* amorphous SiO₂ with a methylated surface, used as a model of SiOCH, having 2.8 Si-CH₃ and 1.4 OH per square nanometer, TiBr4 adsorbed, surface cell area 1.45 nm², p = 10 Pa: transition-state theory on ωB97M-V//r²SCAN+rVV10 (remark: not checked against measurements; one patch of a glass that a learned potential made; the slab may have a lower form) log10(equilibrium coverage) of the molecularly adsorbed species at 250 °C, as a fraction of sites and with reactions neglected -8.4